Simulation summary

[harmonic transition-state theory on RPBE//rev-vdW-DF2] cyclo[C(CHC)CHCHCHCHCH]* → cyclo[C(CHC)CHCCHCHCH]* + H* on Ru(10-11): log10(k1/s⁻¹), forward step, T = 200 °C = 4.3, log10(k1/s⁻¹), forward step, T = 300 °C = 5.8, log10(k1/s⁻¹), forward step, T = 400 °C = 6.9, log10 of the reverse rate constant in s⁻¹ at 300 °C, per site at unit coverages = 7.8